DFT results

ScCd3MnO6 in R-3c
functional: PBE+U
maximum atom-resolved spin moment: 3.960 Bohr magnetons

NbVZn₆ in No. 123
functional: SevenNet-0 (machine-learned potential)
average volume per atom: 14.9 A^3/atom